Calculated properties

Pt2 S1 Se2 Te1 (P2₁), nanosheet, 2 ML | HSE12+SOC | calculated band gap: 2.1 eV